Simulation summary

When Li2RuZr3 in P4/mmm is calculated with DFT (r2SCAN), the a-axis lattice constant is 3.297 angstrom, the cell length c is 10.09 angstrom, the crystal density is 5.886 g/cm³, the mean nearest-neighbor separation is 2.858 angstrom and the avg. distance from Li to its 8 NNs is 2.899 angstrom. We ran DFT (r2SCAN) on AuBi2Pd3Sb6 in R-3 and found that its a-axis lattice constant is 9.482 angstrom, its cell length c is 11.25 angstrom, its crystal density is 9.466 g/cm³, its mean nearest-neighbor separation is 2.724 angstrom and its minimum distance between any two atoms is 2.705 angstrom.